DFT results

orthorhombic Nb3Mo3Al2 (Pmm2, No. 25) | MACE-MPA-0 (machine-learned potential) | bulk modulus 176 GPa